{"formula": "sodium yttrium bromide", "sg": "Fddd", "xc": "r²SCAN+rVV10", "net magnetization [μB/atom]": 0.00}
{"formula": "ZrN/HfO2/SiO2 heterostructure (t_HfO2 = 1.8 nm, t_SiO2 = 0.7 nm) whose cap, oxygen and contact planes respectively contain 1 Zr, 3 vacant site(s) and 4 vacant site(s)", "xc": "drift-diffusion with the PBEsol barrier (HSE06 oxide band edges)", "threshold voltage (Vt) [V]": -0.0785, "channel carrier density n_s [10¹²/cm²]": 12.5}